Simulation summary

Task: estimate the PBEsol result for Cd3In2GeO8 [Cm] (biaxially strained by -0.5% in the (001) plane).
Answer: strain energy 0.313 meV per atom and average in-plane normal stress (+ tensile, − compressive) -0.718 GPa

Q: What does r²SCAN+rVV10 give for monoclinic MnSb2S4 [C2/m] (+1.5% biaxial strain in (001), no Poisson relaxation)?
A: The total magnetic moment per atom is 0.7 μB/atom.

Task: estimate the PBEsol result for CdHgZn2S4 [P3m1] (-1.2% biaxial strain in the (0001) plane).
Answer: strain energy 2.462 meV per atom and average in-plane normal stress (+ tensile, − compressive) -1.352 GPa

Task: estimate the SevenNet-0 (machine-learned potential) result for Al5GaN4As2 [P31m].
Answer: heat of formation -0.6 eV per atom